Computed values

According to r2SCAN meta-GGA, triclinic Y₄ZrSi [#2] has a ΔE_f of -0.3 eV atom⁻¹.
According to r2SCAN meta-GGA, monoclinic palladium(III) oxide (Pd₂O₃) [#10] (NM calculation) has a ΔE_f of -0.5 eV atom⁻¹.